Simulation summary

[PBE+D3] Cd2Hg2S3Te (space group P3m1) (remark: doubtful): stiffness matrix element C44 = 9.92 GPa, polycrystalline Poisson's ratio ν (Hill average) = 0.403, polycrystalline P-wave velocity = 3.179 km/s, transverse wave speed cT in a polycrystalline solid = 1.279 km/s, Debye temperature (elastic) = 141.9 K
[DFT (PBEsol)] hexagonal indium(III) nitride, -3.6% biaxial strain in the (11-20) plane: strain along the (11-20) plane normal = 3.707 %
[DFT (LDA)] tetragonal ReMoO6 (space group P4/mmm), -1% biaxial strain in the (001) plane: density of electronic states g(E) within roughly 0.2 eV on either side of the Fermi level = 0.149 states/eV per atom, strain energy per atom = 6.278 meV atom⁻¹, average in-plane normal stress (+ tensile, − compressive) = -7.677 GPa
[DFT (r2SCAN)] tetragonal InBSb2 (space group P-4m2) (remark: doubtful): density of electronic states g(E) within roughly 0.2 eV on either side of the Fermi level = 0.074 states/eV per atom